Simulation summary

## Sr3Ca2YAlSn5O18 (P21/m), (011) surface
DFT (r2SCAN) results
surface energy per unit area: 0.95 J/m^2